## ScGa$_{3}$Al$_{2}$P$_{6}$ [C222, no. 21]
PET-OMAD-S (machine-learned potential) results
formation energy: -0.50 eV atom⁻¹

## Ni$_{3}$RuCo$_{4}$Si$_{3}$Ge [Pm, no. 6]
PET-OMat-S (machine-learned potential) results
formation energy: -0.39 eV atom⁻¹

## ScHfTi$_{6}$ [Amm2, no. 38]
DFT-r2SCAN results
formation energy: 0.04 eV atom⁻¹

## VPt$_{12}$Zn$_{3}$ [P4/mmm, no. 123]
PET-OMat-S (machine-learned potential) results
formation energy: -0.39 eV atom⁻¹

## SnGe$_{5}$Se$_{3}$Te$_{3}$ [Cm, no. 8]
DFT-HSE06 results
remark: doubtful: it includes the strain energy of another functional's geometry
formation energy: -0.14 eV atom⁻¹

## TaPbSeS [C2/m]
DFT-r2SCAN results
formation energy: -0.90 eV atom⁻¹

## Ca$_{2}$Zn$_{2}$CuAl [Cmcm, no. 63]
DFT-HSE06 results
formation energy: -0.25 eV atom⁻¹

## LaRu$_{2}$GeN [Cmcm, no. 63]
rev-vdW-DF2 results
remark: doubtful: it includes the strain energy of another functional's geometry
formation energy: -0.64 eV atom⁻¹

## CaV$_{3}$O$_{8}$ [C2/m, no. 12]
r2SCAN+rVV10 results
formation energy: -2.77 eV atom⁻¹

## CoIr$_{3}$Pt$_{4}$Si$_{4}$ [I$\bar{4}$2m, no. 121]
SOGGA11 results
formation energy: -0.43 eV atom⁻¹

## Ag$_{2}$Ga$_{2}$TeSe$_{3}$ [P1, no. 1]
DFT-PBEsol results
formation energy: -0.25 eV atom⁻¹

## In2Ga5P3Sb4 [R3m]
GAM results
formation energy: -0.13 eV atom⁻¹

## InSnSb [R3m, no. 160]
DFT-HSE06 results
remark: doubtful: it includes the strain energy of another functional's geometry
formation energy: 0.03 eV atom⁻¹

## Mo3Al2C [P4132]
WC results
remark: doubtful: it includes the strain energy of another functional's geometry
formation energy: -0.21 eV atom⁻¹

## VW [P4/nmm, no. 129]
DFT-r2SCAN results
formation energy: -0.07 eV atom⁻¹

## YInN2 [Pmmm]
SevenNet-l3i5 (machine-learned potential) results
formation energy: -0.74 eV atom⁻¹

## AgPdAuSn$_{4}$ [P2/m, no. 10]
r2SCAN+SOC results
remark: doubtful: it includes the strain energy of another functional's geometry
formation energy: -0.14 eV atom⁻¹

## CaAu$_{2}$In [P6$_{3}$/mmc, no. 194]
DFT-HSE06 results
remark: doubtful: it includes the strain energy of another functional's geometry
formation energy: -0.62 eV atom⁻¹

## SrIrZn$_{2}$ [R$\bar{3}$m, no. 166]
DFT-r2SCAN results
formation energy: -0.35 eV atom⁻¹

## FeCo$_{5}$Au$_{2}$N$_{2}$ [I4/mmm, no. 139]
DFT-PBEsol results
formation energy: -0.08 eV atom⁻¹

## RhPtPd$_{2}$Ga$_{2}$ [Pmc2$_{1}$, no. 26]
DFT (LDA) results
remark: doubtful: it includes the strain energy of another functional's geometry
formation energy: -0.57 eV atom⁻¹

## V$_{4}$Co$_{5}$ [I4/mmm, no. 139]
DFT-r2SCAN results
formation energy: -0.03 eV atom⁻¹

## Sr$_{4}$CrMoO$_{8}$ [Cmmm, no. 65]
DFT-PBEsol results
remark: doubtful
formation energy: -2.65 eV atom⁻¹

## In$_{2}$AlGa$_{3}$P$_{4}$As$_{2}$ [C2, no. 5]
DFT-r2SCAN results
formation energy: -0.47 eV atom⁻¹

## TaNbVW$_{9}$ [Imm2, no. 44]
DFT-HSE06 results
formation energy: -0.08 eV atom⁻¹

## Be$_{4}$ZnCd$_{3}$S$_{2}$Te$_{6}$ [Fmm2, no. 42]
DFT-PBEsol results
formation energy: -0.40 eV atom⁻¹

## Zr$_{2}$NbCN$_{2}$ [I4/mmm, no. 139]
DFT-HSE06 results
remark: doubtful: it includes the strain energy of another functional's geometry
formation energy: -1.45 eV atom⁻¹

## MgRh$_{2}$Si [Fm$\bar{3}$m, no. 225]
MACE-MPA-0 (machine-learned potential) results
formation energy: -0.77 eV atom⁻¹

## Au$_{2}$Cu$_{2}$Sn$_{3}$Bi [P3m1, no. 156]
BEEF-vdW results
remark: doubtful: it includes the strain energy of another functional's geometry
formation energy: -0.01 eV atom⁻¹

## Zr$_{2}$V$_{3}$Ir [P6$_{3}$/mmc, no. 194]
vdW-DF-C09 results
remark: doubtful: it includes the strain energy of another functional's geometry
formation energy: -0.43 eV atom⁻¹

## Fr9Bi2Sb [Immm]
DFT-r2SCAN results
formation energy: -0.43 eV atom⁻¹

## La4Zn8InGa3 [Fmm2]
DFT-PBEsol results
formation energy: -0.40 eV atom⁻¹